| Formula | Method | Closest B(ads)–Mo(surf) contact [Å] | Longest intra-adsorbate B-B bond length [Å] |
|---|---|---|---|
| Mo(321) with adsorbed BBB | rev-vdW-DF2 | 2.18 | 1.67 |